Compound, Symmetry, Theory, Remark, Energy relative to the composition-weighted average of SiC and TaC in their F-43m forms [meV per atom]
TaSiC2, P-4m2, BLYP, doubtful: it includes the strain energy of another functional's geometry, 384.0